protonolysis reaction MoH$_2$Cl$_2$(g) + H$_2$(g) → MoH$_3$Cl(g) + HCl(g) / collision-limit rate theory on CCSD(T)//ωB97X-D3(BJ) (remark: the same calculation in ωB97M-V missed its lab check on rates; no saddle was found, and the real rate may be far lower) / log10 of an upper bound on the rate constant in cm³ molecule⁻¹ s⁻¹ (100 °C, high-pressure limit) -28.6 / log10 of an upper bound on the rate constant in cm³ molecule⁻¹ s⁻¹ (200 °C, high-pressure limit) -24.3 / log10 of an upper bound on the rate constant in cm³ molecule⁻¹ s⁻¹ (300 °C, high-pressure limit) -21.5 / log10 of an upper bound on the rate constant in cm³ molecule⁻¹ s⁻¹ (400 °C, high-pressure limit) -19.6
the gas-phase protolysis HfF4 + (CH3)3CNH2 → Hf((CH3)3CNH)F3 + HF / collision-limit rate theory on CCSD(T)//ωB97X-D3(BJ) (remark: the same calculation in ωB97M-V missed its lab check on rates; no saddle was found, and the real rate may be far lower) / log10 of an upper bound on the rate constant in cm³ molecule⁻¹ s⁻¹ (100 °C, high-pressure limit) -22.8 / log10 of an upper bound on the rate constant in cm³ molecule⁻¹ s⁻¹ (200 °C, high-pressure limit) -20.1 / log10 of an upper bound on the rate constant in cm³ molecule⁻¹ s⁻¹ (300 °C, high-pressure limit) -18.4 / log10 of an upper bound on the rate constant in cm³ molecule⁻¹ s⁻¹ (400 °C, high-pressure limit) -17.2